DFT results

Within HSEsol, cubic columbium (Nb) (Fd3̄m) is found to have a density of states within about 0.2 eV of the Fermi energy of 0.596 states/eV per atom.
Mn2CoSn (F-43m) (at 20 GPa) was studied in LAK, where its density of states within about 0.2 eV of the Fermi energy equals 0.576 states/eV per atom, its avg. Fermi velocity v_F equals 3.812 10⁵ m/s, its spin polarization near E_F equals -48.13 % and its maximum local spin moment equals 3.686 μ_B.
trigonal Ga3 N1 P1 Sb1 (P3m1) was studied in PBEsol (remark: doubtful), where its density of states within about 0.2 eV of the Fermi energy equals 0.178 states/eV per atom.
tetragonal Mn-Co compound Mn₃Co (I4/mmm) was studied in r2SCAN, where its density of states within about 0.2 eV of the Fermi energy equals 1.342 states/eV per atom.
Within PBEsol, tetragonal Sc-Ru-Co compound Sc₄RuCo (I422) (at 8 GPa) is found to have a density of states within about 0.2 eV of the Fermi energy of 0.998 states/eV per atom.
Within WC, Hf2GaC (R3m) (at 2 GPa) (remark: doubtful: the average over energy may be far from the value at the Fermi level itself, and can even change the other way) is found to have a density of states within about 0.2 eV of the Fermi energy of 0.277 states/eV per atom.
rhombohedral Mg-In compound Mg₂In₃ (R3̄m) (-4.5% biaxial strain in the (11-20) plane) was studied in GAM, where its density of states within about 0.2 eV of the Fermi energy equals 0.388 states/eV per atom.
tetragonal zirconium niobium vanadium nitride ZrNbV₂N₄ (P4/mmm) was studied in HLE17, where its density of states within about 0.2 eV of the Fermi energy equals 0.617 states/eV per atom, its spin polarization near E_F equals 65.15 % and its maximum local spin moment equals 2.323 μ_B.
Within PBEsol, orthorhombic Cd4 Se2 Sn1 Te3 (Imm2) is found to have a density of states within about 0.2 eV of the Fermi energy of 0.183 states/eV per atom.
Within HSE06, CuHf2Sb3 (P-4m2) (remark: doubtful: the k-mesh, or the interpolation on it, may be too coarse) is found to have a density of states within about 0.2 eV of the Fermi energy of 0.342 states/eV per atom.
rhombohedral Rh-Ru-Al compound Rh₂RuAl₄ (R3m) (+2% biaxial strain in the (0001) plane, other dimensions held) was studied in PBEsol (remark: doubtful: the average over energy may be far from the value at the Fermi level itself, and can even change the other way), where its density of states within about 0.2 eV of the Fermi energy equals 0.695 states/eV per atom.
tetragonal plumbic oxide (PbO₂) (I4₁/amd) (+1% biaxial strain in the (100) plane) was studied in optPBE-vdW, where its density of states within about 0.2 eV of the Fermi energy equals 0.623 states/eV per atom, its E(ε) − E(0) equals 1.469 meV per atom and its average in-plane stress (tensile positive) equals 1.536 GPa.
tetragonal Ir-Ag-Cu compound Ir₃Ag₂Cu₂ (I4mm) was studied in optB88-vdW, where its density of states within about 0.2 eV of the Fermi energy equals 0.767 states/eV per atom.
Within PBEsol, orthorhombic zirconium titanium tantalum nitride Zr₃Ti₃Ta₂N₂ (Fmmm) is found to have a density of states within about 0.2 eV of the Fermi energy of 0.751 states/eV per atom.
rhombohedral Zr-Ir-Ru compound Zr₂IrRu₃ (R3̄m) (+1.5% biaxial strain in the (0001) plane, other dimensions held) was studied in WC (remark: doubtful: the average over energy may be far from the value at the Fermi level itself, and can even change the other way), where its density of states within about 0.2 eV of the Fermi energy equals 1.191 states/eV per atom.
Within HSE06, Ag2B (P63/mmc) is found to have a density of states within about 0.2 eV of the Fermi energy of 0.266 states/eV per atom.
YTi2Co3 (P4/mmm) was studied in EV93 (remark: doubtful), where its density of states within about 0.2 eV of the Fermi energy equals 0.916 states/eV per atom.
Within PBEsol, cubic Al-Y-Au compound AlYAu₂ (Fm3̄m) is found to have a density of states within about 0.2 eV of the Fermi energy of 0.418 states/eV per atom, an avg. Fermi velocity v_F of 8.046 10⁵ m/s, an elastic stiffness coefficient c11 of 137.2 GPa, an elastic stiffness coefficient c12 of 102.7 GPa and an elastic stiffness coefficient c44 of -7.31 GPa.
Within LDA, hexagonal Ru-Al compound RuAl₃ (P6₃/mmc) (+2% biaxial strain in the (11-20) plane, other dimensions held) is found to have a density of states within about 0.2 eV of the Fermi energy of 0.263 states/eV per atom.
Within r2SCAN, cubic Mo-Co-Pt compound MoCo₄Pt (F4̄3m) (+3% biaxial strain in the (001) plane) (remark: doubtful) is found to have a density of states within about 0.2 eV of the Fermi energy of 1.046 states/eV per atom, a spin polarization near E_F of -44.56 %, a maximum local spin moment of 1.933 μ_B, a μ_orb of the most magnetic element of 0.067 μ_B, an E(ε) − E(0) of 20.84 meV per atom and an average in-plane stress (tensile positive) of 9.262 GPa.
tetragonal Zr-Ga compound Zr₃Ga₂ (P4/mbm) was studied in HSE06, where its density of states within about 0.2 eV of the Fermi energy equals 0.847 states/eV per atom.
monoclinic Rh-Ag-Cu compound RhAg₃Cu₄ (P2/m) (+0.8% biaxial strain in the (001) plane) was studied in r2SCAN, where its density of states within about 0.2 eV of the Fermi energy equals 0.459 states/eV per atom, its E(ε) − E(0) equals 1.452 meV per atom and its average in-plane stress (tensile positive) equals 1.954 GPa.
rhombohedral Mo-Co-Ru compound Mo₃Co₃Ru (R3m) (at 8 GPa) was studied in r2SCAN, where its density of states within about 0.2 eV of the Fermi energy equals 0.895 states/eV per atom, its spin polarization near E_F equals -6.77 % and its maximum local spin moment equals 1.769 μ_B.
Within LDA, tetragonal La-Ni-Ru-Sn compound LaNiRuSn₂ (P4/nmm) is found to have a density of states within about 0.2 eV of the Fermi energy of 0.587 states/eV per atom.
rhombohedral Sc-Ru-Ni-Ga compound Sc₄Ru₂NiGa (R3̄m) was studied in vdW-DF3-opt2, where its density of states within about 0.2 eV of the Fermi energy equals 0.529 states/eV per atom.
cubic manganese platinum antimonide MnPt₂Sb (Fm3̄m) was studied in PBEsol, where its density of states within about 0.2 eV of the Fermi energy equals 0.582 states/eV per atom, its avg. Fermi velocity v_F equals 5.596 10⁵ m/s, its spin polarization near E_F equals -14.75 % and its maximum local spin moment equals 3.833 μ_B.
Within LDA (VWN), NbSiSe (P4/nmm) (+1.6% biaxial strain in the (001) plane, other dimensions held) is found to have a density of states within about 0.2 eV of the Fermi energy of 0.443 states/eV per atom.
orthorhombic scandium tin selenide Sc₂SnSe (Cmcm) was studied in SOGGA11, where its density of states within about 0.2 eV of the Fermi energy equals 0.524 states/eV per atom.
Hf4CN3 (Cmmm) (on the lattice of Ti4CN3) was studied in HSE06, where its density of states within about 0.2 eV of the Fermi energy equals 0.186 states/eV per atom.
Within LDA, hexagonal Zr-Ni compound ZrNi₇ (P6̄m2) is found to have a density of states within about 0.2 eV of the Fermi energy of 1.601 states/eV per atom, a spin polarization near E_F of -36.55 % and a maximum local spin moment of 0.260 μ_B.
Within HSE06, cubic H6 In1 Sb1 (Fm3̄m) is found to have a density of states within about 0.2 eV of the Fermi energy of 0.102 states/eV per atom.
Within mBEEF, rhombohedral Hf-Mo compound Hf₄Mo (R3̄m) is found to have a density of states within about 0.2 eV of the Fermi energy of 0.817 states/eV per atom.